Computed values

Task: estimate the optB88-vdW//rev-vdW-DF2 result for the reaction Al(CH3)2Cl* → Al(CH3)Cl* + CH3* on Al-terminated Al3Ti(110) precovered with 8.6 CH3 per nm² (1.4 nm² cell) (remark: the same calculation in rev-vdW-DF2 missed its lab check on clean surfaces' barriers; the layer has a lower arrangement that the search missed; the surface itself rearranges; the layer rearranges into a lower form than its reference; the layer is metastable; no saddle, as the path falls straight to the products; a reactant or product has no intact minimum).
Answer: barrier along the proposed path, relative to the gas-phase reactant 0.90 eV

Task: estimate the rev-vdW-DF2 result for the elementary step Mo((CH3)3CN)2(N(CH3)2)2(ads) → Mo((CH3)3CN)(N(CH3)2)2(ads) + (CH3)3CN(ads) on CH3-precovered Mo(321) (5.4 CH3 nm⁻²) (periodic surface cell of 1.67 square nanometres) (remark: this method missed its lab check on clean surfaces' barriers; the barrier may be far too high, as the path may not begin at the reactant's lowest pose; the layer rearranges into a higher form than its reference, and a lower one may exist; the search may have missed a lower arrangement of the layer; no saddle was found on the path).
Answer: barrier along the proposed path, relative to the gas-phase reactant -1.10 eV

Task: estimate the optB88-vdW//rev-vdW-DF2 result for the reaction Al(CH3)2Cl* → Al(CH3)2* + Cl* on Al-terminated γ-TiAl(110) precovered with 3.7 CH3CH(CH3)O per nm² (periodic surface cell of 1.37 square nanometres) (remark: the same calculation in rev-vdW-DF2 missed its lab check on clean surfaces' barriers; the layer rearranges into a higher form than its reference, and a lower one may exist; the search may have missed a lower arrangement of the layer; any barrier to entering the layer is left out; no saddle, as the path falls straight to the products).
Answer: barrier along the proposed path, relative to the gas-phase reactant -0.40 eV

Q: What does rev-vdW-DF2 give for dissociation of adsorbed SiH3CH3 into SiH2CH3* and H* on Si-terminated TaSi2(10-12) bearing 7.9 CH3O per nm² (periodic surface cell of 1.53 square nanometres) (remark: this method missed its lab check on clean surfaces' barriers; the layer has a lower arrangement that the search missed; the surface itself rearranges; counts from the reactant's rearranged layer; the top may be too high, as its layer is in a higher form than the reactant's; the search may have missed a lower arrangement of the layer; may include a further rebuilding of the surface; the barrier may be far too high, as the top wasn't joined to the reactant; any barrier to entering the layer is left out; no saddle, as the path falls straight to the products)?
A: The barrier along the proposed path, relative to the gas-phase reactant is 0.11 eV.